First-principles data

CuO in P4_2/mmc, no. 131 was studied in LDA+U (remark: doubtful: a missing or small moment may come from starting with too little spin, or none), where its near-Fermi-level density of states (DOS, window half-width ≈ 0.4 eV) equals 0.523 states/eV per atom. Within r²SCAN, Fe(W) (next to 7 Ta and 7 W) in Ta7W5 in Cmmm, no. 65 (site fraction 1/10) is found to have a near-Fermi-level density of states (DOS, window half-width ≈ 0.4 eV) of 0.737 states/eV per atom. Within mBEEF, BaAg2VS4 in I222, no. 23 is found to have a near-Fermi-level density of states (DOS, window half-width ≈ 0.4 eV) of 0.272 states/eV per atom, a spin polarization near EF of 85.95 % and a highest spin magnetic moment among all atomic sites of 1.277 Bohr magnetons. Within AM05, Cl(C) in Lu3TlC in Pm-3m, no. 221 (site fraction 1/8) is found to have a near-Fermi-level density of states (DOS, window half-width ≈ 0.4 eV) of 0.286 states/eV per atom. Sr2Cu4ZnSi3 in C222, no. 21 was studied in HISS, where its near-Fermi-level density of states (DOS, window half-width ≈ 0.4 eV) equals 0.297 states/eV per atom. Within HSE06, a neutral Sc vacancy in Sc2Ga5Al in Pbam (32-atom cell) is found to have a near-Fermi-level density of states (DOS, window half-width ≈ 0.4 eV) of 0.303 states/eV per atom. Within r²SCAN, Mg(Ti) in TiRh7 in Fm-3m, no. 225 (site fraction 1/4) is found to have a near-Fermi-level density of states (DOS, window half-width ≈ 0.4 eV) of 0.959 states/eV per atom. Neutral Mg(Au) (4-fold site) in Sr2MgAu3Al4 in P-4m2, no. 115 (30 atoms per supercell) was studied in r2SCAN+D3(BJ)-ATM, where its near-Fermi-level density of states (DOS, window half-width ≈ 0.4 eV) equals 0.456 states/eV per atom. In(Ga) in TiRhPdGa in I-4m2, no. 119 (site fraction 1/8) was studied in r²SCAN, where its near-Fermi-level density of states (DOS, window half-width ≈ 0.4 eV) equals 0.520 states/eV per atom. Within PBEsol, FeCoPd4Ni5 in Cm, no. 8 is found to have a near-Fermi-level density of states (DOS, window half-width ≈ 0.4 eV) of 1.132 states/eV per atom, a spin polarization near EF of -56.70 %, a highest spin magnetic moment among all atomic sites of 2.922 Bohr magnetons and a Co2Pd4Ni5–Fe2Pd4Ni5 mixing energy (C2/m endmembers as reference) of -2.603 meV per atom. D019 Ti3Sn in P63/mmc was studied in HSEsol, where its near-Fermi-level density of states (DOS, window half-width ≈ 0.4 eV) equals 0.793 states/eV per atom. Nb(Ru) in B2 TiRu (12.5% Nb doping) was studied in PBEsol, where its near-Fermi-level density of states (DOS, window half-width ≈ 0.4 eV) equals 0.591 states/eV per atom. A neutral Sc vacancy in Sc2HfPt9 in P4/mmm (24-atom cell) was studied in r²SCAN, where its near-Fermi-level density of states (DOS, window half-width ≈ 0.4 eV) equals 0.672 states/eV per atom. Within HSE06, neutral W(Pt) (site 2 of 2) in WPt3 in Pmmn, no. 59 (32 atoms per supercell) is found to have a near-Fermi-level density of states (DOS, window half-width ≈ 0.4 eV) of 0.447 states/eV per atom. Within r²SCAN, neutral V(Ti) (site 1 of 2) in Ti2NAs in R3m, no. 160 (28 atoms per supercell) is found to have a near-Fermi-level density of states (DOS, window half-width ≈ 0.4 eV) of 0.430 states/eV per atom. Within r2SCAN+SOC, neutral Te(Y) (next to 3 Ge and 3 Te) in Y8GaGe3Te4 in R-3m, no. 166 (32 atoms per supercell) is found to have a near-Fermi-level density of states (DOS, window half-width ≈ 0.4 eV) of 0.365 states/eV per atom. La2ZrRuAs2O2 in P-4m2, no. 115 was studied in TM, where its near-Fermi-level density of states (DOS, window half-width ≈ 0.4 eV) equals 0.282 states/eV per atom. Neutral Zn(Ti) (14-fold site) in Ti4ZnN2 in Cmcm, no. 63 (42 atoms per supercell) was studied in SG4, where its near-Fermi-level density of states (DOS, window half-width ≈ 0.4 eV) equals 0.490 states/eV per atom. Within BEEF-vdW, O substituting for C in Si3C in P-6m2 (1 in 8) is found to have a near-Fermi-level density of states (DOS, window half-width ≈ 0.4 eV) of 0.098 states/eV per atom. Within PBEsol, neutral V(Pd) in SrPd3CuB in P6/mmm, no. 191 (36 atoms per supercell) is found to have a near-Fermi-level density of states (DOS, window half-width ≈ 0.4 eV) of 0.308 states/eV per atom. Sn(Mg) in SrMgIn2Al in I-4m2, no. 119 (site fraction 1/5) was studied in PBEsol, where its near-Fermi-level density of states (DOS, window half-width ≈ 0.4 eV) equals 0.320 states/eV per atom. Co6Ge2Si in P-62m, no. 189 was studied in r²SCAN, where its near-Fermi-level density of states (DOS, window half-width ≈ 0.4 eV) equals 0.845 states/eV per atom, its spin polarization near EF equals -71.08 % and its highest spin magnetic moment among all atomic sites equals 1.349 Bohr magnetons. A neutral Ge-on-Rh antisite in BaCaRh2Ge2 in P4mm (24-atom cell) was studied in PBEsol, where its near-Fermi-level density of states (DOS, window half-width ≈ 0.4 eV) equals 0.600 states/eV per atom. ordered HfNbS3.5Te0.5 in Cm, no. 8 was studied in LDA, where its near-Fermi-level density of states (DOS, window half-width ≈ 0.4 eV) equals 0.474 states/eV per atom.